KLaHf₂O₆ in C2/m by DFT-r2SCAN → mean bond length between the Hf site and its 5 nearest neighbours 2.037 Å